TaPtIn in No. 216; LDA; mean electron mass 0.20 m_e
AuRhSe2 in No. 166; r2SCAN; mean electron mass 0.28 m_e
Bi4Se4I3Br in Cm; r²SCAN+D3(BJ); mean electron mass 0.27 m_e
ScGa2AlO6 in R-3; WC; mean electron mass 0.40 m_e
NaRb2TlBr6 in R-3; r²SCAN+rVV10; mean electron mass 0.51 m_e
ordered BeHg0.5Zn0.5Te2 in No. 156; PBEsol; mean electron mass 0.11 m_e
Ca5MgSSe5 in No. 8; LDA (remark: doubtful); mean electron mass 0.36 m_e
RbTaF6 in Fm-3m; LDA (remark: doubtful); mean electron mass 7.09 m_e